First-principles data

## NaCl-type CaSe, +1% strain applied along the [111] axis
optB88-vdW results
volume: 26.4 Å^3/atom

## monoclinic AlInN₄Sc₂ (space group C2/m, no. 12), -2.4% strain applied along the [100] axis
B1WC results
theoretical minimum direct band gap: 3.074 eV

## tetragonal Cd₄Se₅Zn (space group I4̄m2, no. 119)
PET-OMat-S+D3(BJ) (machine-learned potential) results
polycrystalline shear modulus in the Voigt-Reuss-Hill approximation: 16.10 GPa
Hill Young's modulus E_H: 43.78 GPa
elastic stiffness constant C11: 78.06 GPa
elastic stiffness constant C12: 31.08 GPa
elastic stiffness constant C13: 46.13 GPa
elastic stiffness constant C33: 65.72 GPa

## Fe2Sb2O7 (space group C2/m)
PET-OMat-S (machine-learned potential) results
remark: not the ground state; doubtful: it relaxed to a cell whose proportions differ from the given one's by over 8%; without LO-TO splitting
highest Γ-point phonon frequency: 865 cm^-1

## MgS2 (space group Pa-3), +2% biaxial strain in the (001) plane
GW (G0W0@r2SCAN) results
theoretical band gap: 4.29 eV

## rhombohedral MgPb₃SnTe₅ (space group R3m, no. 160)
HSE06 hybrid DFT results
theoretical band gap: 0.78 eV

## monoclinic AlAsIn₃P₃ (space group Cm, no. 8), in the In₃AlP₃Sb lattice
DFT (PBEsol) results
remark: without LO-TO splitting
highest Γ-point phonon frequency: 378 cm^-1

## orthorhombic C₄FeO₄ (space group Ibam, no. 72)
rVV10 results
volume: 14.2 Å^3/atom

## orthorhombic Mo₂V (space group Cmcm, no. 63)
r2SCAN meta-GGA results
λ_e-ph: 0.264
electronic mean free path at room temperature: 14.87 nm

## tetragonal Ag₂CsRbSe₂ (space group P4mm, no. 99)
DD-RSH-CAM results
theoretical band gap: 2.05 eV

## rhombohedral AgBa₂FO₂ (space group R3̄m, no. 166)
HSE06 hybrid DFT results
theoretical minimum direct band gap: 4.210 eV
polycrystalline shear modulus in the Voigt-Reuss-Hill approximation: 13.50 GPa
Hill Young's modulus E_H: 37.05 GPa
elastic stiffness constant C11: 75.01 GPa
elastic stiffness constant C12: 47.62 GPa
elastic stiffness constant C13: 34.63 GPa

## AlCMo₂ MAX phase (space group P6₃/mmc, no. 194)
PET-MAD-S 1.6 (machine-learned potential) results
volume: 13.4 Å^3/atom

## monoclinic AcNaSe₂Sr₂Te₂ (space group P2/m, no. 10), +1% strain applied along the [010] axis
r2SCAN meta-GGA results
total energy per atom referenced to zero strain: 0.633 meV per atom
uniaxial stress (tension positive): 0.599 GPa

## tetragonal BaSiSnZn₂ (space group I4mm, no. 107)
DFT (PBEsol) results
density of states within about 0.2 eV of the Fermi energy: 0.233 states/eV per atom
direction-averaged Drude plasma frequency: 3.737 eV
ab-plane unscreened plasma frequency: 4.066 eV
c-axis unscreened plasma energy: 2.974 eV
ρ_0λ averaged over transport directions: 27.00 10⁻¹⁶ Ω m²
ρλ perpendicular to the c-axis: 23.69 10⁻¹⁶ Ω m²

## In2GaAlP4 (space group R3m)
evGW0@PBEsol results
theoretical minimum direct band gap: 1.811 eV

## tetragonal AlW₂ (space group I4/mcm, no. 140)
DFT (PBEsol) results
density of states within about 0.4 eV of the Fermi energy: 0.673 states/eV per atom